First-principles data

r2SCAN run on InGa2Al2P5 (Cm, no. 8), on the lattice of InGa2Al2As5 finished: electron effective mass m* = 0.12 m_0
PBE run on InPNi2O6 (R3, no. 146) finished: electron effective mass m* = 0.35 m_0
PBEsol run on AgLuS2 (R-3m) finished: electron effective mass m* = 0.57 m_0
PBE run on Pb4Sn2Sb2O13 (Imm2) finished: electron effective mass m* = 0.30 m_0
TPSS run on LiSbSe2 (P3m1, no. 156) (remark: doubtful) finished: electron effective mass m* = 0.13 m_0
PBEsol run on Cu4ICl3 (P-43m), -3% biaxial strain in the (111) plane finished: electron effective mass m* = 0.20 m_0
PBEsol run on Zn5SSe2Te2 (Imm2, no. 44), -1.6% uniaxial strain along [100] finished: electron effective mass m* = 0.10 m_0
PBE run on Pb3Ti2SnO9 (Cm, no. 8) finished: electron effective mass m* = 1.33 m_0
GLLB-SC run on Pb6SeTe5 (P2/m, no. 10), +4.5% shear strain between [100] and [001] finished: electron effective mass m* = 0.15 m_0
PBE run on GaAlO3 (R3c) finished: electron effective mass m* = 0.32 m_0
PBEsol run on Mg6ZnO7 (R-3m, no. 166), -1% uniaxial strain along [11-20] finished: electron effective mass m* = 0.42 m_0
PBEsol run on BaTiO2S (Pm, no. 6), -1.6% uniaxial strain along [010] (remark: doubtful) finished: electron effective mass m* = 1.05 m_0
PBE run on CdMnCl4, nanosheet (remark: doubtful) finished: electron effective mass m* = 1.81 m_0
PBE run on GeSi7C8 (P3m1, no. 156), -0.75% uniaxial strain along [0001] finished: electron effective mass m* = 0.36 m_0
PW91 run on Sc5In2N7 (C2/m, no. 12), -2.25% biaxial strain in the (001) plane, other dimensions held finished: electron effective mass m* = 0.38 m_0
PBEsol run on Sc3GaO6 (R3, no. 146), +1.5% biaxial strain in the (11-20) plane (remark: doubtful) finished: electron effective mass m* = 1.69 m_0